First-principles data

Cu2ZnSnSe4 (Aem2)
functional: DFT-LDA
density of states within about 0.4 eV of the Fermi energy: 0.257 states/eV per atom
configurational energy (I-4 ordering taken as zero): 61.27 meV per atom

NaLiTaO2 (Cm)
functional: rSCAN
density of states within about 0.4 eV of the Fermi energy: 0.264 states/eV per atom

AlGaNSb (#7), under uniaxial strain of +0.5% in the [001] direction
functional: LAK
density of states within about 0.4 eV of the Fermi energy: 0.070 states/eV per atom

La3Ni4Si4 (Immm), +1% biaxial strain in the (001) plane
functional: DFT (PBE)
density of states within about 0.4 eV of the Fermi energy: 0.786 states/eV per atom

zirconium tungsten germanide ZrWGe4 (#3), biaxially strained by +1% in the (001) plane
functional: r2SCAN+SOC
density of states within about 0.4 eV of the Fermi energy: 0.338 states/eV per atom

Ag9Pd5 intermetallic (#156)
functional: vdW-DF-C09
remark: doubtful
density of states within about 0.4 eV of the Fermi energy: 0.603 states/eV per atom

S6SeSn2Ta2Te (#156)
functional: TPSS
density of states within about 0.4 eV of the Fermi energy: 0.359 states/eV per atom

cobalt nickel silicide Co3NiSi8 (#221)
functional: DFT (PBEsol)
density of states within about 0.4 eV of the Fermi energy: 0.291 states/eV per atom